| formula | system | functional | remark | d_min(O–Al) [Å] | distance from O to its farthest bonded Al neighbor [Å] | O–Si(ads) bond length [Å] |
|---|---|---|---|---|---|---|
| clean (0001) face of Al2O3 in the alpha phase | surface O atom (bonded to 2 Al, and to Si of the adsorbate; 0.2 Å above the adsorbate-free surface's top heavy atom) beside intact adsorbed trisilylamine, areal coverage of 0.73 per square nanometer | r2SCAN+rVV10 | at best metastable, as a reacted form is lower | 1.85 | 1.95 | 1.71 |